With HSE06 hybrid DFT, we obtain for an Al–F defect pair (Al_Hf–F_O) in ferroelectric orthorhombic hafnium oxide (remark: shallow levels aren't counted) a lowest stable charge of -2 e.
Calculations on Co replacing Mg (Co_Mg) in calcium magnesium nitride in P-3m1, trigonal with r2SCAN with HSE06 band edges yield an emission width at 300 K (electron capture at charge +1) of 0.61 eV.
With HSE06 hybrid DFT, we obtain for a Zn–Na defect pair (Zn_Si–Naᵢ) in diamond cubic silicon (remark: at or just beyond a band edge in HSE06) a transition level above valence band (+1/0) of -0.02 eV and a transition level below conduction band (+1/0) of 1.16 eV.
Calculations on an Ir₃La₂Sb₄(100) slab in Pnma, orthorhombic (Ir termination above Sb and 2 La and, on the other side, Sb termination above Sb and Ir) with r2SCAN meta-GGA yield a mean surface energy of 0.86 J/m² and a mean tensile surface stress averaged over directions of 1.5 N/m.
With r2SCAN meta-GGA, we obtain for a random alloy of Y0.9In0.1TaO4 in P2/c a formation energy of -3.46 eV/atom.
With r2SCAN meta-GGA, we obtain for a MnSbSn(010) slab in Fmmm, orthorhombic (a half layer of Sb termination above Sn) a surface energy of 0.33 J/m2.
Calculations on a Se vacancy (V_Se) in MgSe₃Zn₂ in Cc, monoclinic (Wyckoff position 4a (0.39, 0.08, 0.13)) with HSE06 hybrid DFT yield a transition level above valence band (+2/0) of 1.65 eV and a transition level below conduction band (+2/0) of 1.13 eV.
With r2SCAN meta-GGA, we obtain for the (101) surface of ScZr6In in P4/mmm (ending in half a plane of Zr over ZrIn and, on the other side, ending in half a plane of Zr over ScZr) a mean surface energy of 1.79 J/m² and a mean tensile surface stress averaged over directions of 1.5 N/m.
With r2SCAN meta-GGA, we obtain for a cubic nickel diphosphide(100) slab (P termination above Ni) an outer atoms move out from slab middle (P) of -0.31 Å.
Calculations on a B₂C₂Y(001) slab in P4/mbm, tetragonal (Y termination above B₂C₂ and, on the other side, B₂C₂ termination above Y) with r2SCAN meta-GGA yield a mean surface energy of 1.81 J/m² and a mean tensile surface stress averaged over directions of 1.6 N/m.
With r2SCAN+rVV10, we obtain for the (100) surface of ZrCl4 in P2/c (ending in Cl over Cl and Zr) an outer atoms move out from slab middle (Cl) of 0.03 Å.
With HSE06 hybrid DFT, we obtain for a Ca vacancy (V_Ca) in Ag₂CaSe₄Si in I222, orthorhombic a transition level above valence band (0/-1) of 0.02 eV, a transition level below conduction band (0/-1) of 0.78 eV, a transition level above valence band (-1/-2) of 0.08 eV and a transition level below conduction band (-1/-2) of 0.73 eV.